First-principles data

Q: What does PBEsol on r2SCAN+rVV10 geometries give for Al in place of Hf at the 180° domain wall on (010) in polar orthorhombic (Pca21) HfO2 (with the tetragonal pattern kept and the polar layers in register, at -1% biaxial strain across the polar axis, charge -1, defect at (0, 0, 0) of the non-polar parent's cell, one defect per 53 Å² of wall, wall moving with oxygen staying in its cation tetrahedron) (remark: not checked against measurements)?
A: The clean-wall barrier for an equal wall area is 0.182 eV.